Computed values

actinium oxychloride (AcOCl) (#129), (100)-oriented surface, 4.2 Å film by HSE06 => calculated band gap 5.6 eV
CuAsSe2 (#62), nanosheet, 2 layers by TASK => calculated band gap 0.3 eV
GdNi4As2(100) surface (#136), 10.8 Å film by HSE06 => calculated band gap 0.0 eV
InAu2Sb(11-20) surface (#166), 4.2 Å film by r2SCAN => calculated band gap 0.0 eV
Sr2Zn3Al (#187) by HSE06 => calculated band gap 0.0 eV
Pb4SnSe5 (#12) by HSE12 => calculated band gap 0.7 eV
Co2Pt2Cu (#44) by GAM => calculated band gap 0.0 eV
Ag2TeI6 (#162) by GW (G0W0@r²SCAN) => calculated band gap 2.4 eV
ordered BaMgSi0.75Ge0.25 (#6) by HSE06 => calculated band gap 0.4 eV
ordered CoPTe0.25Se0.75 (#7) by HSEsol => calculated band gap 1.2 eV
Mg2HfO4(010) surface (#12), 8.2 Å film by PBEsol => calculated band gap 1.7 eV
SrYZn2Ga2(11-20) surface (#164), 8.9 Å film by HISS => calculated band gap 0.0 eV